Simulation summary

underdense amorphous InGaZnO4 of density 4.75 g/cm³, O vacancy (charge +1; the missing O was bonded to 2 In and 1 Zn; nearest metals In at 2.1 Å, Zn at 2.4 Å, Zn at 2.8 Å, Zn at 3.7 Å and Ga at 4.0 Å); LAK on r2SCAN geometries (remark: not checked against measurements; a learned potential made the glass; this form is never the stable one in HSE06); standard deviation of the full EPR spectrum due to In, Ga and H hyperfine splittings 711.4 mT; overall ESR hyperfine broadening from In, Ga and H nuclei (standard deviation σ, single dominant nucleus excluded) 4.5 mT; effective fraction of the ~170-atom cell over which the spin is delocalised (participation ratio) 0.020